We ran MACE-MPA-0 (machine-learned potential) on CoNiSn4 [No. 129] and found that its volume is 20 Å³/atom.
When Mg5Zn2O7 [No. 12] is calculated with r2SCAN+D4, the mean electronic relative permittivity is 3.433 and the long-wavelength refractive index (mean over directions) is 1.853.
Experimentally, unstrained FeCO3 (calcite type, R-3c) has an ordered moment of 5 μB (for Fe, neutron diffraction). When siderite (FeCO3) [R-3c] (+1% biaxial strain in the (11-20) plane) is calculated with GGA-PBEsol, the density of states within about 0.2 eV of the Fermi level is 0.886 states/eV per atom, the spin polarisation near the Fermi level is -100 %, the largest spin moment on one atom is 3.371 μB, the energy relative to the unstrained cell is 0.990 meV/atom and the mean in-plane stress, positive in tension is 1.660 GPa.
We ran GGA-PBE on ordered TiSi0.5Ge0.5 [No. 12] (+2.4% equibiaxial strain in (001)) and found that its lowest optical phonon at the zone centre (negative if imaginary) is 78.74 cm⁻¹.
When scheelite-type CaMoO4 [No. 88] (-1.5% equibiaxial strain in (001)) is calculated with PET-MAD-S 1.6 (machine-learned potential), the energy relative to the unstrained cell is 3.373 meV/atom and the mean in-plane stress, positive in tension is -2.865 GPa.
When PtCo3Ge2Si2 [No. 6] (at 3 GPa) is calculated with r²SCAN (remark: doubtful: the average over energy may be far from the value at the Fermi level itself, and can even change the other way), the density of states within about 0.2 eV of the Fermi level is 0.342 states/eV per atom.
When Sr2HfTiO6 [Amm2] (-1% biaxial strain in the (001) plane) is calculated with GGA-PBE (remark: doubtful), the hole mass (harmonic mean over directions) is 1.387 m_e.
When In3ScO6 [No. 146] (-2.25% biaxial strain parallel to (0001), zero out-of-plane strain) is calculated with GGA-PBEsol, the calculated band gap is 2.4 eV.